First-principles data

SevenNet-l3i5 (machine-learned potential) run on Mn2Pd4SbSn [R-3m, No. 166], chromium on the manganese site (CrMn), 1 out of 8 finished: energy of substitution = 0.4 eV
PET-OMat-S (machine-learned potential) run on In3MgSr [F222, No. 22] finished: bulk modulus = 35 GPa
MACE-MPA-0 (machine-learned potential) run on Ta7Cr6 [R-3m] finished: C44 = 51.48 GPa, ν_H = 0.377, longitudinal sound velocity v_l (polycrystalline) = 4.706 km s⁻¹, transverse sound velocity v_t of the polycrystalline aggregate = 2.089 km s⁻¹, θ_D^el = 283.0 K
r2SCAN+SOC run on Au2CuGaSc4 (11-20) surface [R-3m, No. 166], 11.7 Å thick film finished: electron work function = 3.8 eV
AM05 run on Au4PdY [R3m, No. 160], cadmium on the gold site (CdAu) (6-fold site), with 25% cadmium finished: average DOS within approximately ±0.4 eV of the Fermi level = 0.413 states/eV per atom
r2SCAN+D3(BJ) run on Al2Br6Sn [R3, No. 146] finished: cell volume per atom = 33 Å³/atom
MACE-MPA-0 (machine-learned potential) run on GeMn3Sc2 (10-10) surface [P63/mmc, No. 194], 12.7 Å thick film finished: E_surf = 1.5 J/m²
DFT-HSE06 run on Ta6Nb [R-3] finished: average DOS within approximately ±0.2 eV of the Fermi level = 1.170 states/eV per atom